Calculated properties

pyrochlore Cd2Ru2O7 by r²SCAN → formation energy -1.21 eV/atom